Simulation summary

hexagonal TaNbCP (P-6m2) was studied in PBEsol (remark: doubtful: it includes the strain energy of another functional's geometry), where its ΔH_mix relative to TaNbC2 (P-6m2) and TaNbP2 (P-6m2) equals 355.2 meV atom⁻¹.
Within LDA, Ta3Nb3C4P2 (R32) (remark: doubtful: it includes the strain energy of another functional's geometry) is found to have a ΔH_mix relative to TaNbC2 (P-6m2) and TaNbP2 (P-6m2) of 229.4 meV atom⁻¹.
Ta3Nb3CP5 (R32) was studied in PET-OMat-S (machine-learned potential) (remark: doubtful: the cell and its end members may not have kept one structure), where its ΔH_mix relative to TaNbC2 (P-6m2) and TaNbP2 (P-6m2) equals 29.35 meV atom⁻¹.